At the PBE level, the (010) facet of Pb₃Se₂Te (space group P2₁/m, no. 11) (film thickness 8.8 Å) (remark: doubtful: it includes the strain energy of another functional's geometry) shows a surface energy σ of 0.23 J/m2.
According to PET-MAD-S 1.6 (machine-learned potential), the (112̄0) facet of BaAlSi (barium aluminum silicide) (space group P6̄m2, no. 187) (film thickness 4.3 Å) has a surface energy σ of 0.83 J/m2.
At the PET-OMAD-S (machine-learned potential) level, the (112̄0) facet of Sc₂OSeTe (space group R3m, no. 160) (film thickness 5.5 Å) shows a surface energy σ of 0.61 J/m2.
According to MACE-MPA-0 (machine-learned potential), the (010) facet of Si₂N₂O (space group Cmc2₁, no. 36) (film thickness 5.5 Å) has a surface energy σ of 1.93 J/m2.
At the SevenNet-0 (machine-learned potential) level, the (100) facet of SiGeO₄ (space group Cmmm, no. 65) (film thickness 12.3 Å) shows a surface energy σ of 1.03 J/m2.
According to PBE, the (101̄1) facet of SiC₂ (space group P3̄m1, no. 164) (film thickness 11.9 Å) (remark: doubtful: it includes the strain energy of another functional's geometry) has a surface energy σ of 2.22 J/m2.
According to SevenNet-0+D3(BJ) (machine-learned potential), the (11-20) surface of Ga2AlSb3 (space group P3m1) (4.3 Å film) has a surface energy σ of 0.52 J/m2.
According to SevenNet-0 (machine-learned potential), the (110) facet of zincblende CdO (film thickness 9.0 Å) has a surface energy σ of 0.66 J/m2. Experiment gives CdO (Fm-3m) a mean surface energy of 0.5 J/m² (rough surface enthalpy from heat of dissolution of powder, heat of solution calorimetry).
According to PBE, the (112̄0) facet of CdInAlO₄ (cadmium indium aluminum oxide) (space group R3m, no. 160) (film thickness 5.0 Å) (remark: doubtful: it includes the strain energy of another functional's geometry) has a surface energy σ of 1.01 J/m2.
At the PET-OMat-S (machine-learned potential) level, the (101̄0) facet of RhCo₂ intermetallic (space group P3̄m1, no. 164) (film thickness 6.8 Å) shows a surface energy σ of 2.29 J/m2.
At the PBE level, the (101̄0) facet of Cu₂Al₃ intermetallic (space group P3̄m1, no. 164) (film thickness 3.6 Å) shows a surface energy σ of 1.45 J/m2.
At the PBEsol level, the (112̄0) facet of NaNbSe₂ (sodium niobium selenide) (space group P6₃/mmc, no. 194) (film thickness 8.8 Å) shows a surface energy σ of 1.13 J/m2.
According to r2SCAN+rVV10, the (001) surface of NiB (space group Cmcm) (8.9 Å film) (remark: doubtful: it includes the strain energy of another functional's geometry) has a surface energy σ of 3.01 J/m2.
According to LDA, the (112̄0) facet of Al₃In₂P₂As₃ (space group R3m, no. 160) (film thickness 8.1 Å) has a surface energy σ of 0.79 J/m2.
According to LDA, the (110) facet of Sc₂InN₃ (scandium indium nitride) (space group I4/mmm, no. 139) (film thickness 4.5 Å) (remark: doubtful: it includes the strain energy of another functional's geometry) has a surface energy σ of 1.27 J/m2.
At the LDA level, the (110) facet of rutile-type SiO₂ (film thickness 5.9 Å) (remark: doubtful: it includes the strain energy of another functional's geometry) shows a surface energy σ of 1.36 J/m2. When SiO2 (phase not stated) is measured, the mean surface energy is 0.287 J/m² (surface free energy in vacuo).
According to SevenNet-l3i5 (machine-learned potential), the (110) facet of RuIr intermetallic (space group P4/mmm, no. 123) (film thickness 5.7 Å) has a surface energy σ of 2.71 J/m2.
According to r2SCAN, the (110) surface of chalcopyrite MgSiAs2 (space group I-42d) (8.4 Å film) has a surface energy σ of 0.74 J/m2.
According to PBEsol, the (001) facet of PtPb₄ intermetallic (space group Ccce, no. 68) (film thickness 6.7 Å) has a surface energy σ of 0.62 J/m2.
According to PBEsol, the (0001) facet of delta-Ni₂Al₃ (film thickness 9.7 Å) has a surface energy σ of 1.84 J/m2.
According to r2SCAN, the (001) facet of HfZr₂N₃ (hafnium zirconium nitride) (space group I4/mmm, no. 139) (film thickness 6.9 Å) (remark: doubtful: it includes the strain energy of another functional's geometry) has a surface energy σ of 1.63 J/m2.
According to r2SCAN, the (001) surface of C54 TiSi2 (space group Fddd) (10.7 Å film) (remark: doubtful: it includes the strain energy of another functional's geometry) has a surface energy σ of 2.01 J/m2.
According to r2SCAN, the (112̄0) facet of CoAl₃ intermetallic (space group R3̄m, no. 166) (film thickness 4.2 Å) (remark: doubtful: it includes the strain energy of another functional's geometry) has a surface energy σ of 1.45 J/m2.
At the PET-MAD-S 1.6 (machine-learned potential) level, the (110) facet of L21 InCu₂Sc (film thickness 6.7 Å) shows a surface energy σ of 1.39 J/m2.
According to PBEsol, the (112̄0) facet of PbCdTe₂ (lead cadmium telluride) (space group R3̄m, no. 166) (film thickness 4.4 Å) has a surface energy σ of 0.21 J/m2.
According to PBEsol, the (110) facet of ScTaFe intermetallic (space group Fmmm, no. 69) (film thickness 9.0 Å) (remark: doubtful) has a surface energy σ of 2.36 J/m2.
According to PBEsol, the (100) surface of HfTiGeSi3 (space group C2) (4.3 Å film) has a surface energy σ of 1.68 J/m2.
According to PBE+D3(BJ), the (100) surface of AgCuAl (space group I4mm) (14.2 Å film) (remark: doubtful: it includes the strain energy of another functional's geometry) has a surface energy σ of 1.86 J/m2.
At the PET-OMat-S (machine-learned potential) level, the (101) surface of HfZrN2 (space group I41/amd) (8.1 Å film) shows a surface energy σ of 1.68 J/m2.
According to LDA, the (110) facet of rocksalt InN (film thickness 8.2 Å) (remark: doubtful: it includes the strain energy of another functional's geometry) has a surface energy σ of 1.85 J/m2.
According to PBE, the (001) surface of ZnSnO3 (space group C2/m) (5.9 Å film) has a surface energy σ of 0.63 J/m2.
According to LAK, the (010) facet of CaMgF₄ (calcium magnesium fluoride) (space group Cmmm, no. 65) (film thickness 14.3 Å) (remark: doubtful: it includes the strain energy of another functional's geometry) has a surface energy σ of 0.70 J/m2.